{"compound": "GaBP2", "space_group": "P-6m2", "method": "HSE06", "calculated band gap [eV]": 1.09}